Simulation summary

- GeSb₂Se₂Te₂, substitutional phosphorus impurity at the tellurium site (P_Te) (3-fold site) in a sheet, 1 out of 8: PBEsol (remark: doubtful: the moment doesn't fit the electron count, so bands are partly filled on this k-mesh) net μ_spin per cell 0.778 μB, largest local spin magnetic moment μ_spin 0.091 μB
- CsLaS₂ [R-3m], neutral vacant lanthanum site (Va_La), (0001) biaxial strain ε = +2% (indexed on the ordered crystal's axes), 28 atoms per cell: PBE+D3(BJ) net μ_spin per cell 2.999 μB, largest local spin magnetic moment μ_spin 0.381 μB
- CrF₃ [R-3c], substitutional zinc impurity at the chromium site (Zn_Cr), 25% Zn doping: WC net μ_spin per cell 8 μB, largest local spin magnetic moment μ_spin 2.545 μB
- InTe, Sb substituting for Te in a sheet, 1 in 18: r2SCAN net μ_spin per cell 1 μB, largest local spin magnetic moment μ_spin 0.208 μB
- B2 CoFe, neutral vacant iron site (Va_Fe), 32-atom simulation cell: PBE net μ_spin per cell 69.66 μB, largest local spin magnetic moment μ_spin 2.841 μB
- ZnFe₂HfO₆ [R3], neutral vacant oxygen site (Va_O) (site 2 of 2), 40-atom simulation cell: PBEsol+U net μ_spin per cell 0.000 μB, largest local spin magnetic moment μ_spin 4.119 μB
- La₅YO₉ [P3m1], neutral vacant lanthanum site (Va_La) (site 4 of 5), 45-atom simulation cell: PBE (remark: doubtful: the moment doesn't fit the electron count, so bands are partly filled on this k-mesh) net μ_spin per cell 0.753 μB, largest local spin magnetic moment μ_spin 0.148 μB
- KNiPS₄ [P4₂/mnm], neutral vacant nickel site (Va_Ni) (site 2 of 2), 28-atom simulation cell: PBEsol (remark: doubtful: the moment doesn't fit the electron count, so bands are partly filled on this k-mesh) net μ_spin per cell 0.663 μB, largest local spin magnetic moment μ_spin 0.244 μB
- GaAl4Sb5 [Cm], neutral Al vacancy (site 1 of 4), 30-atom cell: LDA (remark: doubtful: the moment doesn't fit the electron count, so bands are partly filled on this k-mesh) net μ_spin per cell 0.863 μB, largest local spin magnetic moment μ_spin 0.200 μB
- 2H-SiC [P63mc], In substituting for Si, 1 in 18: PBEsol+D3 (remark: doubtful) net μ_spin per cell 0.075 μB, largest local spin magnetic moment μ_spin 0.009 μB
- Ni₇Ag [Fm-3m], substitutional cobalt impurity at the nickel site (Co_Ni) (next to 2 Ag and 10 Ni), 3.57% Co doping: BLYP (remark: doubtful) net μ_spin per cell 16.46 μB
- monazite-type SrCrO₄, substitutional yttrium impurity at the strontium site (Y_Sr), 1 out of 4: PBE+U net μ_spin per cell 1 μB, largest local spin magnetic moment μ_spin 0.793 μB
- GaAl₃Sb₂As₂ [Pm], neutral vacant aluminum site (Va_Al) (site 3 of 3), 32-atom simulation cell: PBEsol (remark: doubtful) net μ_spin per cell 0.019 μB, largest local spin magnetic moment μ_spin 0.002 μB
- ordered Sn₀.₂₅Si₀.₇₅O₂ [C2], substitutional gallium impurity at the silicon site (Ga_Si) (site 2 of 2), 1 out of 6: PBEsol net μ_spin per cell 1 μB, largest local spin magnetic moment μ_spin 0.129 μB
- NaCrO₂ [C2/m], substitutional cadmium impurity at the sodium site (Cd_Na), 1 out of 8: SCAN net μ_spin per cell 1 μB, largest local spin magnetic moment μ_spin 2.944 μB
- Cs₃Rb₃Cl₃IBr₂ [Cmm2], neutral vacant cesium site (Va_Cs) (next to 2 Br, 4 Cl, 4 Cs, 2 I and 2 Rb), 36-atom simulation cell: RPBE net μ_spin per cell 0.989 μB, largest local spin magnetic moment μ_spin 0.194 μB
- calcite-type FeBO₃, substitutional silicon impurity at the boron site (Si_B), 12.5% Si doping: PBEsol (remark: not the ground state) net μ_spin per cell 38.91 μB, largest local spin magnetic moment μ_spin 3.781 μB
- YAl₂N₃ [Cmc2₁], substitutional zinc impurity at the aluminum site (Zn_Al), 25% Zn doping: r2SCAN net μ_spin per cell 1 μB, largest local spin magnetic moment μ_spin 0.211 μB
- ordered RuGe₀.₂₅Si₀.₇₅ [R3], substitutional cobalt impurity at the ruthenium site (Co_Ru) (next to 1 Ge, 6 Ru and 6 Si), 1 out of 16: PBEsol net μ_spin per cell 0.994 μB, largest local spin magnetic moment μ_spin 0.595 μB
- ordered Hg₀.₂₅Zn₀.₇₅S [P-4m2], substitutional bismuth impurity at the sulfur site (Bi_S) (next to 4 Zn), biaxially strained by +1.2% in the ordered crystal's own (001) plane, 1 out of 16: PBE+D4 (remark: doubtful) net μ_spin per cell 0.333 μB, largest local spin magnetic moment μ_spin 0.102 μB
- ordered W₀.₅Mo₀.₅S₂ [P-6m2], substitutional antimony impurity at the molybdenum site (Sb_Mo), 1-in-4 doping, with -3% equibiaxial strain parallel to (0001): PBE+D3(BJ) (remark: doubtful: the moment doesn't fit the electron count, so bands are partly filled on this k-mesh) net μ_spin per cell 0.626 μB, largest local spin magnetic moment μ_spin 0.099 μB
- double perovskite Ba₂MgWO₆, neutral hydrogen interstitial (Hᵢ), 30-atom simulation cell: PBE (remark: doubtful) net μ_spin per cell 0.254 μB, largest local spin magnetic moment μ_spin 0.067 μB
- CdZn₃S₃Se [R3m], substitutional bismuth impurity at the cadmium site (Bi_Cd), 1 out of 4: PBEsol net μ_spin per cell 0.923 μB, largest local spin magnetic moment μ_spin 0.252 μB
- ordered MgTe₀.₂₅Se₀.₇₅ [R3m], substitutional bromine impurity at the selenium site (Br_Se) (site 1 of 3), biaxially strained by -3% in the ordered crystal's own (0001) plane, 1 out of 12: PBE+D3(BJ) (remark: doubtful) net μ_spin per cell 0.483 μB, largest local spin magnetic moment μ_spin 0.007 μB